Simulation summary

[r²SCAN+rVV10] AgI(110)/BaSrTi2O6(100) [perovskite (110)] interface: work of separation = 0.45 J m⁻², minimum atom–atom distance between film and substrate = 2.22 Å, interface dipole barrier = 0.70 eV
[r²SCAN+rVV10] rhombohedral MoS2(0001)/CoAsS(120) interface: work of separation = 0.31 J m⁻², minimum atom–atom distance between film and substrate = 2.63 Å, interface dipole barrier = 0.07 eV
[r²SCAN+rVV10] Co2B(110)/LuN(100) interface: minimum atom–atom distance between film and substrate = 2.00 Å, interface dipole barrier = 1.80 eV
[r²SCAN+rVV10] P41212 SiO2(001) on P42/nmc HfO2(001): work of separation = 3.06 J m⁻², minimum atom–atom distance between film and substrate = 1.64 Å, interface dipole barrier = 1.27 eV
[r²SCAN+rVV10 with HSE06 band edges] Sr2ZnN2(001)/HfSe2(0001) junction: valence band offset of Sr2ZnN2 with respect to HfSe2 = 0.35 eV, conduction band offset of Sr2ZnN2 with respect to HfSe2 = 0.97 eV
[r²SCAN+rVV10] rhombohedral Al2O3(01-12)/TaBO4(110) interface: work of separation = 0.93 J m⁻², minimum atom–atom distance between film and substrate = 1.85 Å, interface dipole barrier = -0.82 eV
[r²SCAN+rVV10] TmIn3(100)/HfB2(10-11) interface: work of separation = 2.72 J m⁻², minimum atom–atom distance between film and substrate = 2.50 Å, junction contact potential = -0.71 eV
[DFT-r2SCAN] amorphous Al0.5Si0.5O1.27N0.32 on GaN (remark: a learned potential made the glass): mass density of the insulator = 2.522 g/cm^3, insulator's high-frequency relative permittivity ε∞ = 2.599
[r²SCAN+rVV10 with HSE06 band edges] interface between CuAu(101) and fluorite-type CaF2(110): ΦBn = 4.61 eV
[r²SCAN+rVV10] interface between Tl(0001) and wolframite-type InTaO4(010) (remark: this method failed a lab check: a work of adhesion's change between two substrates): work of separation = 0.68 J m⁻², adhesion work (no more than twice the surface energy of the metal) = 0.68 J m⁻², Young contact angle θY = 64 deg
[r²SCAN with hybrid band edges] 4H-SiC channel with an amorphous LaTaO4 dielectric (remark: a learned potential made the glass): valence-edge offset (barrier for holes) = 2.198 eV
[DFT-r2SCAN] Ru2P on ZnO(10-10): interfacial energy γ = 1.38 J m⁻²
[r²SCAN+rVV10] Cu6Sn5(001)/cubic CdSe(110) interface: minimum atom–atom distance between film and substrate = 2.33 Å, interface dipole barrier = -0.47 eV
[DFT-r2SCAN] Cd in place of Ga or In at the interface of In0.5Ga0.5As on InP(001), 1.43×10¹⁴ per cm²: E_rel (In site, In0.5Ga0.5As interior, main interface site = 0) = 0.03 eV, E_rel (Ga site, In0.5Ga0.5As interior, main interface site = 0) = -0.08 eV
[DFT-r2SCAN] largely disordered AlMg on amorphous HfO2 with 4.5 O/nm² between them (remark: a learned potential made the glass): metal work function after separation from the dielectric = 3.936 eV
[r²SCAN+rVV10] interface between Ca(111) and ruthenium diboride-type OsB2(110) (remark: this method failed its lab check): work of separation = 2.94 J m⁻², adhesion work (no more than twice the surface energy of the metal) = 1.12 J m⁻², Young contact angle θY = 0 deg
[DFT-r2SCAN] c-BN(001)/Pt7Cu interface: interfacial energy γ = 3.97 J m⁻²
[DFT-r2SCAN] Ni2Ga3 on Ge(110): interfacial energy γ = 1.13 J m⁻²
[r²SCAN+rVV10] Cmmm BiTi8O7(010) on P-6m2 ZrTe(10-10): work of separation = 0.72 J m⁻², minimum atom–atom distance between film and substrate = 3.06 Å, junction contact potential = -1.29 eV
[r²SCAN+rVV10] SnSb2Te4(0001)/monoclinic BiVO4(010) interface: work of separation = 0.32 J m⁻², minimum atom–atom distance between film and substrate = 3.11 Å, interface dipole barrier = -0.59 eV
[r²SCAN+rVV10] Si2CN4(100)/TiAl(101) interface (remark: this method missed its lab check): film's out-of-plane static permittivity = 5.12
[r²SCAN+rVV10 with HSE06 band edges] interface between Ag(111) and rock salt-type BaO(001): ΦBn = 2.34 eV
[HSE06+SOC] Al0.25Ga0.75As0.3125Sb0.6875/GaSb heterojunction (substrate: GaSb(001)): conduction band offset of GaSb with respect to Al0.25Ga0.75As0.3125Sb0.6875 = 0.100 eV, valence band offset of Al0.25Ga0.75As0.3125Sb0.6875 with respect to GaSb = -0.160 eV, calculated Eg(Al0.25Ga0.75As0.3125Sb0.6875) = 0.649 eV, calculated Eg(GaSb) = 0.589 eV
[r²SCAN+rVV10] Fm-3m La(111) on Pmn21 Cu3PSe4(010) (remark: this method failed a lab check: work of separation): work of separation = 6.37 J m⁻²